Simulation summary

r2SCAN gives LaNi$_2$Al$_2$ (#164) a crystal density of 5.41 g/cm^3, a formation energy with respect to competing phases of 311 meV per atom, a cohesive energy (E$_{coh}$) of 4.36 eV/atom and a total density of states (TDOS) at E$_F$ of 0.74 per eV per atom.